DFT results

BLYP run on monoclinic Cu4Au4In (space group Cm, No. 8) (remark: doubtful: it includes the strain energy of another functional's geometry) finished: energy of mixing from Au8In and Cu8In in the C2/m structure = -12.29 meV/atom
PBEsol run on monoclinic Cu3Au5In (space group Cm, No. 8) (remark: doubtful: the cell and its end members may not have kept one structure) finished: energy of mixing from Au8In and Cu8In in the C2/m structure = -34.19 meV/atom